Computed values

Within DFT-r2SCAN, Ti2Ru4AgAl3 (space group P4mm) is found to have a formation enthalpy of -0.68 eV atom⁻¹. Sr2CdO2Br2 (space group C2/m) was studied in r2SCAN+D3(BJ), where its static relative permittivity equals 10.1.